Calculated properties

Crystal  Symmetry  Case  Method  Remark  Result
Sn2PbSi5  P-42m  on the lattice of Sn2GeSi5  HSE06 hybrid DFT  -  calculated Eg^dir 0.510 eV
BiVC2  P63mc  -  r2SCAN+D3(BJ)  doubtful: the gap is so narrow that the bands may be inverted  hole effective mass (harmonic mean over directions) 0.441 m₀
simple cubic Ge  Pm-3m  -  WC  -  DOS within ~0.2 eV of EF 0.484 states/eV per atom; avg. Fermi velocity vF 14.13 10⁵ m/s
Be2TeS  P-4m2  -  DFT (PBE)  -  elastic stiffness coefficient c13 45.27 GPa; elastic stiffness coefficient c33 117.8 GPa; elastic stiffness coefficient c44 60.38 GPa
AlZn2CuSe4  I-42m  -  DFT-LDA  -  hole effective mass (harmonic mean over directions) 0.266 m₀; arithmetic mean of the Voigt and Reuss shear moduli 31.89 GPa; E_VRH 83.70 GPa; elastic stiffness coefficient c11 101.1 GPa; elastic stiffness coefficient c12 60.36 GPa
Ni2FeMn  P4/mmm  ε_biax = -2% in the (001) plane  MEAM (force field)  -  volume per atom 11 A^3/atom
VInHg2As4  I-4  -  r2SCAN meta-GGA  -  DOS within ~0.2 eV of EF 0.190 states/eV per atom
MnCu2Br6  -  freestanding sheet  DFT-LDA  -  calculated Eg 0.2 eV